Crystal  Symmetry  System  Method  Remark  Result
the reaction SiH3N(C(CH3)(NCH(CH3)2))(CH(CH3)2)* → SiH2N(C(CH3)(NCH(CH3)2))(CH(CH3)2)* + H* on Cu(111)  -  -  rev-vdW-DF2  this method missed its lab check; a lower, chelated state may have been missed  reaction barrier measured from the adsorbed reactant 0.04 eV
intact Si–O bond near the interface between SiO2 and Si(001)  -  0.5 Å into the Si from interface 1, total charge 0, reaction: Si-O + H2O → Si-OH + H-O  r²SCAN + harmonic transition-state theory  one path at one site in one model; only H's modes are counted, with one too many at the saddle; no tunnelling; not checked against measurements  forward kinetic isotope effect, k_H/k_D, at 125 °C 2.0; forward kinetic isotope effect, k_H/k_D, at 400 °C 1.5; KIE (k_H/k_D) of the reverse reaction at 125 °C 1.9; KIE (k_H/k_D) of the reverse reaction at 400 °C 1.5
H adatom on Si-terminated tetragonal WSi2(112) at an H precoverage of 9.6 nm⁻²  -  slab area 1.24 × 10⁻¹⁴ cm² per cell  r²SCAN+rVV10//rev-vdW-DF2  the same calculation in rev-vdW-DF2 missed its lab check on clean surfaces; the layer rearranges into a higher form than its reference, and a lower one may exist  formation energy w.r.t. H2 gas -0.05 eV; adsorption energy difference from the bare surface (positive if weaker) 0.64 eV
baddeleyite (ZrO2)  -  Ta_{Zr}-Ga_{Zr}, charge 0, atom: O with 1 Ga at 2.02 Å, 1 Ta at 2.05 Å and 1 Zr at 2.13 Å, 2.0 Å from the defect  PBEsol ΔSCF on r²SCAN geometries  such values missed their lab check  O 1s core-level shift relative to the same site in the perfect crystal 0.11 eV; O 1s XPS chemical shift vs. the mean of all oxygen sites in the defect-free crystal -0.11 eV
α-cristobalite SiO2 (101) with silanol number α_OH = 4.9 nm⁻² (single silanols)  -  C atom (in a molecule with no bond to the surface; bonded to 3 H and C) of intact adsorbed (1,5-cyclooctadiene)(ethylcyclopentadienyl)iridium, coverage = 0.61/nm2  PBEsol ΔSCF on r²SCAN+rVV10 geometries  not checked against measurements  core-level C 1s binding-energy shift (relative to C bonded to 3 H and C in gaseous Ir(EtCp)(cod)) 0.08 eV
the reaction AlH(CH3)2* → Al(CH3)2* + H* on Al/Ir-terminated IrAl(110) precovered with 2.9 CH2CHCH2 per nm²  -  1.02 nm² cell  optB88-vdW//rev-vdW-DF2  the same calculation in rev-vdW-DF2 missed its lab check on clean surfaces' barriers; an earlier saddle may be higher; the clean surface's value is doubtful  difference in gas-referenced transition-state energy between the covered and clean surfaces (covered − clean) 0.85 eV
a Ge dangling bond (backed by three O) with added F near the interface of GeO2 on Ge(110)  -  2.0 Å into the amorphous GeO2 from interface 2  HISS  one site in one model; the site was built around H, so may be tight; a lower structure may be missing; not checked against measurements  E_bind of F (isolated-atom reference, positive = stable against loss of the atom), same charge 0 with and without the atom 5.22 eV; E_b vs. free F atom (E_F = E_V of Ge, positive if bound) 5.22 eV; binding energy relative to an isolated F atom with the Fermi level at Ge midgap (positive = bound) 5.22 eV; binding energy relative to an isolated F atom with the Fermi level at the Ge conduction band minimum (positive = bound) 5.13 eV
hydroxylated tetragonal SrTiO3(001) surface with SrO termination in reconstructed form, carrying OH that bridge two Sr and lattice OH, after 6.6 HCl per nm² have adsorbed  -  periodic surface cell, 1.21 nm² in area  r²SCAN+rVV10  a rebuilt layer, which a real surface needn't reach; from a provisional projection  mean H-O ICOHP for added H bonded to 1 O -9.24 eV; mean hydrogen–oxygen bond order (ICOBI) for added hydrogen bound to 1 O 0.76
gallium zinc oxide (amorphous, 2 Ga per 1 Zn)  -  O atom (neighbours Ga at 1.80 Å (which has 4 O), Ga at 1.85 Å (3 O), Zn at 1.92 Å (4 O); 2.8 Å from the defect) at an O vacancy holding one H (charge -1; as H on metal; the missing O was bonded to 3 Ga; nearest metals Ga at 1.6 Å, Ga at 1.7 Å, Ga at 2.2 Å, Zn at 3.3 Å and Ga at 3.5 Å)  r²SCAN  such values missed their lab check; a learned potential made the glass; metals trap two of the electrons  C_Q(¹⁷O) 4.06 MHz; electric field gradient asymmetry parameter 0.34
HfO2  -  recoil event initiated on the oxygen sublattice, baddeleyite structure, monoclinic angle β = 99°, a < b < c, 0 K, cell size 192 atoms, knock-on atom 3-coordinated by hafnium, initial kinetic energy 22.6 eV, directed about 3° from [010] and 40° from one of its outward bond vectors, recoil axis offset 1.2 Å from the oxygen atom 2.5 Å ahead, single simulation  r²SCAN molecular dynamics  -  instantaneous KE of the primary recoil (t = 2.73 fs) 20.84 eV; instantaneous KE of the primary recoil (t = 4.1 fs) 18.67 eV; instantaneous KE of the primary recoil (t = 5.5 fs) 16.26 eV; instantaneous KE of the primary recoil (t = 8.56 fs) 14.33 eV; instantaneous KE of the primary recoil (t = 12.8 fs) 13.22 eV; instantaneous KE of the primary recoil (t = 19.09 fs) 9.65 eV
O vacancy with 2 N in place of 2 O beside it near the interface of Al2O3 on As-terminated In0.5Ga0.5As(001)  -  1.0 Å deep in a-Al2O3 from interface 1 (top As-terminated (001) surface of In0.5Ga0.5As)  HSE  one site in one model  net magnetic moment (spin only) in charge state -1 1 μB; highest Hirshfeld atomic spin density, on Al, q = -1 0.25 μB
one NO molecule on free-standing monolayer h-BN with a ten-atom hole (two fused rings) whose 8 rim atoms each carry one H  -  the relaxed defect's two sides differ, and one is called the upper, at the transition state for passing through  rev-vdW-DF2 on r²SCAN+rVV10 geometries  -  total spin moment M_s 1 μB
gallium zinc oxide (amorphous, 1 Ga per 5 Zn)  -  Zn atom (bonded to 4 O at 1.91 to 2.08 Å), defect-free, melt-quenched sample 3  r²SCAN  such values missed their lab check; a learned potential made the glass  ⁶⁷Zn quadrupolar coupling constant C_Q -21.5 MHz; electric field gradient asymmetry parameter 0.49
SiBr3 adsorbed on the ScSi (010) face terminated by scandium and silicon (c axis shortest, b axis longest)  -  -  rev-vdW-DF2  this method missed its lab check  formation energy relative to HBr(g), SiH4(g) and H2(g) -4.96 eV
the reaction C2H6* → C2H5* + H* on Mo/Si-terminated tetragonal MoSi2(110)  -  -  harmonic transition-state theory on r²SCAN+rVV10//rev-vdW-DF2  the same calculation in rev-vdW-DF2 missed its lab check on barriers  log10(k_f/s⁻¹) at 200 °C 2.5; log10(k_f/s⁻¹) at 300 °C 4.2; log10(k_f/s⁻¹) at 400 °C 5.4; log10 of the reverse rate coefficient in s⁻¹ per surface site at 300 °C, for unit coverages of the reacting species 8.8; log10 of the reaction probability per gas-surface collision at 300 °C -7.1
beta-Ga2O3  C2/m  K on Ga's site, charge -1, spin 1/2, on the Ga site with 6 O at a mean 2.00 Å, about C1 symmetry, nucleus: O with 2 Ga at 1.91 to 2.08 Å and 1 K at 2.35 Å, with the most spin  HSE  this charge is never the stable one  atomic p spin population ρ_p (PAW sphere) 0.677 electrons
WSe2  -  recoil event initiated on the tungsten sublattice, 2H phase, CN = 6 (Se), 150-atom supercell, T = 0 K, r2SCAN+rVV10 lattice parameters, v₀ ∥ [-1 0.52 0.48 0.11], 36° from a bond axis, miss distance 0.9 Å to the W atom 3.2 Å ahead  r²SCAN molecular dynamics  -  maximum PKA displacement at a recoil energy of 35.7 eV 2.42 Å; maximum PKA displacement at a recoil energy of 42.8 eV 3.33 Å; maximum PKA displacement at a recoil energy of 46.9 eV 3.59 Å; maximum PKA displacement at a recoil energy of 51.4 eV 4.16 Å
hexagonal La2O3  P-3m1  Ge on La's site next to Si on La's site, charge -1, spin 1/2, about C1 symmetry, nucleus: La with 7 O at 2.32 to 2.75 Å, 3.86 Å from the atom with the most spin  HSE  this charge is never the stable one; the isotropic part lacks core polarization  smallest-magnitude principal value of the HFC tensor A(¹³⁹La) 7.67 MHz; ¹³⁹La A-tensor principal component (intermediate in magnitude) 7.90 MHz; eigenvalue of the ¹³⁹La hyperfine interaction tensor with the largest absolute value 12.8 MHz
amorphous Si2N2O with 1.7 NH2, 3.4 OH and 3.4 NH per nm²  -  reaction NH2* + H2O → OH* + NH3 (surface group's replacement), 1.18 nm² cell  transition-state theory on RPBE//r²SCAN+rVV10  not checked against measurements; its edge-sharing tetrahedra may be unusually reactive; one patch of a glass that a learned potential made  log_10 k(300 °C) for barrier crossing by the adsorbed reactant (k in s⁻¹) 2.5
indium zinc oxide (amorphous, 2 In per 1 Zn)  -  O atom (bonded to 3 In and 1 Zn; 2.66 Å from the defect) at an O vacancy (charge 0; the missing O was bonded to 4 In; nearest metals In at 1.7 Å, In at 2.4 Å, In at 2.5 Å, In at 2.8 Å and Zn at 3.7 Å)  LAK on r²SCAN geometries  such values missed their lab check; a learned potential made the glass; includes a lasting rearrangement of the glass  C_Q(¹⁷O) -2.23 MHz
the reaction Ru(C6H6)(chd)* → Ru(cyclo[CH2CHCHCHCHCH])(C6H6)* + H* on Ru(10-11)  -  chd: 1,3-cyclohexadiene  rev-vdW-DF2  -  C-H bond length in the transition state (breaking bond) 1.44 Å; modulus of the imaginary harmonic frequency of the transition structure on a rigid slab 732 1/cm; net Bader charge of the adsorbate at the transition state -0.06 e; E_ZPE(TS) − E_ZPE(IS) -0.20 eV
missing oxygen atom in amorphous In-Ga-Zn oxide with In, Ga and Zn in the atomic ratio 5:1:6  -  site average  HISS + transition-state theory with r²SCAN prefactors  a learned potential made the glass; not checked against measurements; leaves out hops that are too fast for the theory, which lowers the mean  base-10 logarithm of the transition-state-theory rate (per second) for the lowest-barrier vacancy hop, q = +2, 250 °C 7.2; base-10 logarithm of the transition-state-theory rate (per second) for the lowest-barrier vacancy hop, q = +2, 400 °C 8.4
amorphous InGaZnO4 of low density (4.75 g/cm³)  -  Zn atom (bonded to 3 O; 2.43 Å from the defect) at two interstitial H from a split H2 (charge 0; as one H on metal and a hydroxyl; the metals nearest to either H are In at 1.7 Å, Zn at 2.4 Å, Zn at 2.4 Å, In at 2.8 Å and Zn at 3.4 Å)  r²SCAN  such values missed their lab check; a learned potential made the glass; the structure isn't a minimum in HSE06  ⁶⁷Zn quadrupolar coupling constant C_Q -50.3 MHz; electric field gradient asymmetry parameter 0.84
F-terminated Si(100)-(2×1) (one F per dimer atom)  -  etch step CF3(g) → CF3 (on the site's neighbour Si), with none of the surface's bonds parted (the first reaction of CF3• near the Si-Si back bond of (*Si)2(*SiF)SiF), simulation box with 1.18 nm² in-plane area  transition-state theory on HSE06-D3(BJ)//r²SCAN+rVV10 with a ωB97M-V cluster correction  r2SCAN+rVV10 missed its lab check on barriers; another bond may react more easily; semilocal DFT tends to lower or remove radicals' barriers  log10 reaction rate (s⁻¹ per free site, from gas, 1 Torr, 25 °C) -4.6; log10 reaction rate (s⁻¹ per free site, from gas, 1 Torr, 250 °C) -2.1; log10 reaction rate (s⁻¹ per free site, from gas, 1 Torr, 600 °C) -0.6; log10 of the forward rate constant (s⁻¹) at 25 °C, starting from the adsorbed reactant 3.6; log10 of the forward rate constant (s⁻¹) at 250 °C, starting from the adsorbed reactant 7.0
gallium zinc oxide (amorphous, 1 Ga per 1 Zn)  -  O atom (of a hydroxyl; neighbours Ga at 1.83 Å (which has 4 O), Zn at 1.95 Å (4 O); H at 0.996 Å; 1.0 Å from the defect) at interstitial H (charge -1; as a hydroxyl; nearest metals Ga at 2.4 Å, Zn at 2.5 Å, Zn at 2.5 Å, Ga at 2.8 Å and Ga at 3.0 Å)  r²SCAN  such values missed their lab check; a learned potential made the glass; metals trap two of the electrons  C_Q(¹⁷O) 6.38 MHz; electric field gradient asymmetry parameter 0.48
amorphous In-Ga oxide (In:Ga = 3:1)  -  O atom (bonded to 3 In and 1 Ga; 3.09 Å from the defect) at interstitial H (charge +1; as a hydroxyl; nearest metals Ga at 2.4 Å, In at 2.6 Å, In at 2.7 Å, In at 2.9 Å and In at 3.1 Å)  r²SCAN  not checked against measurements; a learned potential made the glass; without the cell's charged background, about 0.2 eV higher per unit of positive charge; with the core hole its sign may differ  ΔE_B(O 1s, initial state) with respect to the pristine-film O average 0.38 eV; O 1s binding energy shift in the initial-state approximation, relative to the same atom without the defect 0.02 eV
cubic ordered In0.25Al0.75As  P-43m, cubic  Ba_{In} center, atomically ordered alloy  r²SCAN  -  r_min(Ba–As), charge state q = +1 2.88 Å; off-center distance of the Ba dopant, charge state +1 0.92 Å; r_min(Ba–As), charge state q = 0 2.92 Å; off-center distance of the Ba dopant, charge state 0 0.69 Å; r_min(Ba–As), charge state q = -1 2.97 Å; off-center distance of the Ba dopant, charge state -1 0.50 Å
trigonal Ni2Al3  P-3m1, trigonal  S_{i} diffusion, ground state S_Ni with the Ni atom pushed out, fast direction lying in (001), p(H2S) = p(H2) = 1 bar, infinite dilution, compound formation suppressed  r²SCAN + harmonic transition-state theory  not checked against measurements; the lowest interstitial has a host atom off its site, which may take a high barrier to reach; in the undisturbed crystal it would dissolve less, bind to vacancies more strongly and perhaps move faster; one saddle of the network is mostly a move of host atoms, with an assumed prefactor; reaching this path from the most stable site may cost more  common logarithm of the permeability coefficient in atoms per metre per second at 100 °C -11.2; common logarithm of the permeability coefficient in atoms per metre per second at 400 °C 2.7; common logarithm of the permeability coefficient in atoms per metre per second at 800 °C 9.3
the aqueous cleavage of the Si-N bond of Si(OH)3-NHSiH3 (a cluster model of silicon nitride) by F⁻  -  6 further explicit waters, etchant at 1 mol/L, associative path  ωB97M-V/SMD//B3LYP-D4  this method missed its lab check  ΔG of the reactant complex vs. separated reactants (25 °C) 6.0 kJ/mol; ΔG of TS1 for Si-F bond formation at 25 °C with respect to the separate reactants 29.6 kJ/mol; G(first intermediate, adduct) − G(separated reactants) at 25 °C 20.0 kJ/mol; G(TS2) − G(separated reactants) for H transfer at 25 °C 47.8 kJ/mol; relative Gibbs energy of the adduct INT2 (25 °C, separated reactants as zero) 41.0 kJ/mol; relative free energy ΔG of the adduct INT3 at 25 °C with the separated reactants as reference 26.4 kJ/mol
hexagonal VSi2  P6222, hexagonal  N_{i} diffusion, fastest diffusion direction, in the (001) plane, p(NH3) = p(H2) = 1 bar, assuming a dilute solution and no compound formation  r²SCAN+rVV10 + harmonic transition-state theory on rescaled r²SCAN geometries and vibrations  not checked against measurements  common logarithm of the permeability coefficient in atoms per metre per second at 100 °C -18.9; common logarithm of the permeability coefficient in atoms per metre per second at 400 °C -0.2; common logarithm of the permeability coefficient in atoms per metre per second at 800 °C 8.8
S on O's site near the interface of amorphous HfO2 on monolayer WS2  -  3.0 Å into the amorphous HfO2 from interface 1, at a site bonded to 3 Hf  HSE06+D3(BJ)  one site in one model; one charge is only metastable; includes a wider rearrangement of the stack; not converged with the cell's size; this method missed its lab check  E(+2/+1) − E_v, 1L-WS2 2.10 eV; (+2/+1) CTL below the CBM of monolayer WS2 -0.03 eV; Fermi level above the amorphous HfO2 VBM at which charge states +2 and +1 have equal formation energy 3.38 eV; depth of the (+2/+1) defect level below the conduction band edge of amorphous HfO2 2.18 eV
the reaction Zr(CH3)2(Cp)* → Zr(CH3)2* + (Cp)* on Si-terminated ZrSi2(021) (axes c < a < b)  -  -  rev-vdW-DF2  this method missed its lab check; only an estimate, as no saddle converged  reaction barrier measured from the adsorbed reactant 1.96 eV